## low-cristobalite SiO$_{2}$(101) carrying 4.9 single (Q³) SiOH groups per 100 Å², reaction O-H* + BF3 → O-BF2* + HF (first ligand exchange), 1.63 nm² cell
r2SCAN+rVV10 results
remark: this method missed its lab check on barriers
transition-state energy above the adsorbed reactants: 0.60 eV
energy of the transition state with respect to the infinitely separated reactants: -0.09 eV
reverse barrier from the adsorbed products: 0.54 eV
effective activation barrier E$_{eff}$ (maximum height of any state above any preceding state, desorption included): 0.68 eV